Calculated properties

At the HSE06-D3(BJ)//r2SCAN+rVV10 level, the etch step (*Si)GeCl3 → *SiCl + GeCl2(g) (GeCl2 leaving) on Si(111) with a single hydrogen atom chemisorbed on each first-layer silicon atom (cell area 1.15 nm²) (remark: its k-points omit Γ, so the gap may be too wide) shows a lowest unoccupied level of the slab (after the step, with any gaseous product gone, relative to vacuum) of -3.65 eV.